First-principles data

Within r2SCAN meta-GGA, ordered MnS0.5Se0.5 (space group R-3m) (AFM, alternating (10-10) planes) (remark: doubtful: it includes the strain energy of another functional's geometry) is found to have an E − E_FM (FM-initialized reference) of -48.73 meV per Mn atom.

Within r2SCAN meta-GGA, the cesium manganese phosphide CsMn2P2 (space group I4/mmm) (AFM, alternating (110) planes) (remark: doubtful: it includes the strain energy of another functional's geometry) is found to have an E − E_FM (FM-initialized reference) of 97.83 meV per Mn atom.

Within r2SCAN meta-GGA, intermetallic Mn2AgAl (space group P4/mmm) (AFM, alternating (110) planes) (remark: doubtful: it includes the strain energy of another functional's geometry) is found to have an E − E_FM (FM-initialized reference) of 60.99 meV per Mn atom.

MnSbSe2I (space group C2/m) (AFM, alternating (001) planes) was studied in WC (remark: doubtful: it includes the strain energy of another functional's geometry), where its E − E_FM (FM-initialized reference) equals -52.86 meV per Mn atom.

intermetallic Zr3Mn3Bi2 (space group R32) (AFM, alternating (0001) planes) was studied in AM05 (remark: doubtful: it includes the strain energy of another functional's geometry), where its E − E_FM (FM-initialized reference) equals 8.65 meV per Mn atom.

Within DFT (PBE), the calcium manganese phosphide CaMn2P2 (space group P-3m1) (spin-unpolarized) (remark: doubtful: it includes the strain energy of another functional's geometry) is found to have an E − E_FM (FM-initialized reference) of 140.7 meV per Mn atom.

Within PBE+U, the yttrium manganese sulfide Y2Mn2S7 (space group Fd-3m) (spin-unpolarized) is found to have an E − E_FM (FM-initialized reference) of 3021 meV per Mn atom.

ordered NaMnP0.25As0.75 (space group Pmm2) (spin-unpolarized) was studied in r2SCAN meta-GGA (remark: doubtful: it includes the strain energy of another functional's geometry), where its E − E_FM (FM-initialized reference) equals 563.6 meV per Mn atom.

intermetallic LaMnZn2 (space group P4/mmm) (AFM, alternating (110) planes) was studied in PW91 (remark: doubtful: it includes the strain energy of another functional's geometry), where its E − E_FM (FM-initialized reference) equals 79.61 meV per Mn atom.

Within LDA+U, the manganese tin tantalum oxide MnSnTa2O8 (space group C2/m) (spin-unpolarized) (remark: doubtful: it includes the strain energy of another functional's geometry) is found to have an E − E_FM (FM-initialized reference) of 3943 meV per Mn atom.

Within PW91, the manganese telluride MnTe (space group Fm-3m) (spin-unpolarized) (remark: doubtful: it includes the strain energy of another functional's geometry) is found to have an E − E_FM (FM-initialized reference) of 1441 meV per Mn atom.